Simulation summary

Q: What does DD-PBE0 on HSE06 geometries give for W substituting for Hf in m-hafnium oxide (charge -1, spin 3/2, about C1 symmetry, nucleus: W with 7 O at 2.03 to 2.72 Å, part of the defect and with the most spin) (remark: transition-metal guests' couplings missed their lab check; much of the isotropic part may be the PAW potential's error; the PAW potential made test molecules' isotropic parts too large; the orbital term is left out, and may be large; the isotropic part lacks core polarization)?
A: The A_iso(¹⁸³W) is -185 MHz.

Q: What does transition-state theory on HSE06-D3(BJ)//r²SCAN+rVV10 give for HfCl4 adsorbed on a full inhibitor layer of ethanol (bound by EtOH + OH* → C2H5O* + H2O; 4.5 per nm²) on hydroxylated m-ZrO2(-111) slab carrying 4.5 bridging OH per nm² (1.33 nm² supercell, gas pressure 10 Pa) (remark: not checked against measurements; with estimated vibrations)?
A: The lg θ_eq for molecular adsorption at 250 °C, with no reactions considered is -7.6.

Q: What does DFT-HSE06 give for C on Al's site next to F on O's site in alpha-Al2O3 (space group R-3c) (in its lowest form at each charge) (remark: not checked against measurements)?
A: The relaxation volume for q = +2, E_F at the VBM is 3.3 Å^3, the relaxation volume (charge state +2, electron reservoir at the CBM) is 19.7 Å^3, the gradient of formation energy against tensile biaxial strain, (001) plane, charge +2, p-type limit (E_F at VBM) is 202 meV/%, the strain derivative of the defect formation energy for uniaxial stress along [100] (tensile strain positive), charge state +2, E_F at the VBM, minimum over defect orientations is 62 meV/% and the maximum strain derivative of the defect formation energy over orientations, uniaxial tension along [100], charge state +2, Fermi level at the VBM is 86 meV/%.

Q: What does RPA+rSE@PBEsol//r²SCAN+rVV10 give for NH3 adsorbed on α-cristobalite SiO2(101) with 4.9 Si-CH3 per nm² (coverage 0.61 per nm², intact) (remark: not checked against measurements)?
A: The binding energy to the surface (negative if bound) is -0.26 eV.